Calculated properties

| compound | case | functional | remark | only stable charge state within the gap of amorphous InGaZn4O7 [e] |
|---|---|---|---|---|
| near-interfacial Zn_i defect in an a-Al2O3/a-InGaZn4O7 stack | 1.9 Å into the amorphous InGaZn4O7 from interface 1, bonded to 4 O at charge +2 | TASK | one site in one model; shallow levels aren't counted; includes a wider rearrangement of the stack; the defect moves or rebonds away from this site | 2 |
| Hf_Zn defect near the interface between amorphous HfO2 and the amorphous InGaZn4O7 beneath it | 0.2 Å into the amorphous HfO2 from interface 1, at a site bonded to 4 O | TASK | one site in one model; shallow levels aren't counted | 2 |